formula & space group & case & method & remark & result \\
\hline
ScBi & P63/mmc & - & vdW-DF-cx & - & density of states within about 0.4 eV of the Fermi energy 0.281 states/eV per atom \\
GeSeS & No. 59 & superlattice with a 4 + 4 repeat & DFT (r2SCAN) & doubtful & orientationally averaged effective hole mass (harmonic average) 0.768 m_0 \\